First-principles data

compound  symmetry  theory  bulk modulus B [GPa]
Ta<sub>2</sub>Ge  I4/mcm, No. 140  DFT-r2SCAN  215